First-principles data

RPBE//rev-vdW-DF2 predicts that the elementary step CCHCH2CCCH2CHC* + O* → CCHCH2CCCHCHC* + OH* on Rh(211) (remark: not checked against measurements) has a reaction energy at infinite separation of the adsorbed species of -0.66 eV.